Calculated properties

BeCdHgTe3 (space group P3m1, #156) by DFT-HSE06 → volume per atom 30.9 A^3/atom
Ni4BiSn2Sb (space group I4/mmm, #139) by DFT-HSE06 → formation enthalpy 0.08 eV/atom
tetragonal perovskite SrSnO3, +1.5% biaxial strain in the (001) plane by DFT-PBEsol → computed electronic band gap 1.57 eV; vs experiment: SrSnO3 (Pnma): optical gap 3.88 eV (298 K, direct allowed, undoped sample, UV-visible absorption)
NaNbS2 (space group P-6m2, #187), -3% biaxial strain in the (0001) plane, other dimensions held by DFT-PBEsol → CBM effective mass 0.46 m0
rhombohedral perovskite LaAlO3, +4.5% shear strain between [0001] and [11-20] by PET-OMat-S (machine-learned potential) → energy relative to the unstrained structure 5.756 meV/atom, shear component of the stress tensor 4.195 GPa
Cu3MnSe2S2 (space group Cmm2, #35) by WC (remark: doubtful: it includes the strain energy of another functional's geometry) → formation enthalpy -0.31 eV/atom
Cu4Sn (space group R-3m, #166) by TM → DOS within ~0.2 eV of EF 0.292 states/eV per atom
AgSnBi (space group I4mm, #107) by rVV10 (remark: doubtful) → mean Fermi speed 8.159 10⁵ m/s
SrO6Br2 (space group C2/c, #15), on the lattice of BaO6Br2 by DFT-HSE06 → computed electronic band gap 6.17 eV
Ti4Ag3Au5 (space group I4mm), I4mm order with 60% unlike pairs by DFT-PBEsol → computed electronic band gap 0.00 eV
YNi3Si2 (space group P6/mmm, #191) by MACE-MPA-0 (machine-learned potential) → wavenumber of the lowest-lying optical phonon at the Brillouin zone centre (negative if imaginary) 71.72 cm^-1
C6H8N2 (space group P21/c, #14) by r2SCAN+D3(BJ) → wavenumber of the lowest-lying optical phonon at the Brillouin zone centre (negative if imaginary) 63.07 cm^-1
Rh3Zn2 (space group R-3m, #166) by optPBE-vdW → volume per atom 14.4 A^3/atom
Nb2Ta2S7Te (space group Pm, #6) by r2SCAN+D3(BJ) → ρ_calc 6.035 g/cm^3, avg. NN distance rNN 2.487 Å, lattice parameter a 5.856 Å, lattice parameter b 3.331 Å, c-axis length 12.69 Å, lattice parameter β (conventional cell) 90.08 °
RbRhS2 (space group R-3m, #166) by rVV10 → computed minimum direct band gap 1.244 eV
CdBr2, two-dimensional structure, +2% uniaxial strain in its plane, at right angles to a shortest lattice vector by MACE-MPA-0+D3(BJ) (machine-learned potential) → wavenumber of the lowest-lying optical phonon at the Brillouin zone centre (negative if imaginary) 62.67 cm^-1
OsO4 (space group I-42m, #121), at 1 GPa by rSCAN (remark: doubtful) → mh* (harmonic average over directions) 4.720 m0
ZrSeTe (space group Immm, #71), at 4.5 GPa by HSE06+D3(BJ) → DOS within ~0.2 eV of EF 0.474 states/eV per atom
CBr4N2S3 (space group Pna21), at 3 GPa by optB88-vdW → wavenumber of the lowest-lying optical phonon at the Brillouin zone centre (negative if imaginary) 39.11 cm^-1
RbMg4Bi3 (space group P4/mmm, #123) by PBEsol+D3(BJ) → CBM effective mass 0.06 m0
Sr3Ga2As4 (space group C2/m, #12), -0.5% uniaxial strain along [010] by PET-OMAD-S (machine-learned potential) → volume per atom 25.5 A^3/atom
LaZnPTe (space group R-3m, #166) by SCAN+rVV10 (remark: doubtful: it includes the strain energy of another functional's geometry) → formation enthalpy -0.97 eV/atom
Ni4VSi3 (space group Cmm2) by DFT-PBEsol → DOS within ~0.2 eV of EF 0.733 states/eV per atom
MnAl (space group P4/mmm) by PBEsol+SOC → total magnetic moment per atom 1.13 μB per atom
GaBNAs (space group Pmm2, #25) by DFT-HSE06 (remark: doubtful: it includes the strain energy of another functional's geometry) → formation enthalpy -0.04 eV/atom
CoSCl (space group C2/m, #12) by rVV10 → computed minimum direct band gap 0.550 eV
Sr2Te3 (space group P-1, #2) by HISS → computed minimum direct band gap 1.623 eV, Hill shear modulus 13.22 GPa, E_VRH 34.84 GPa, Poisson's ratio (Hill) 0.318, polycrystalline longitudinal sound velocity 3.175 km s⁻¹, S-wave velocity of the polycrystalline material 1.640 km s⁻¹
ScAlPAs (space group Cm, #8) by DFT-HSE06 → computed minimum direct band gap 0.743 eV, median optical transition energy 3.562 eV
HgZn2SeTe2 (space group C222, #21) by DFT-r2SCAN → DOS within ~0.2 eV of EF 0.016 states/eV per atom
Cd4HgZnTe6 (space group P3m1) by Stillinger-Weber (force field) → bulk modulus B 45 GPa
ScMn2Al4 (space group I4/mmm, #139) by DFT-r2SCAN → S-wave velocity of the polycrystalline material 4.311 km s⁻¹, elastic-constant Debye temperature TD 566.4 K
VPt2S2Se4 (space group P-3m1), spins ferromagnetic by DFT (LDA) → DOS within ~0.4 eV of EF 0.432 states/eV per atom, degree of spin polarisation around EF 64.89 %, maximum local spin moment 1.404 μ_B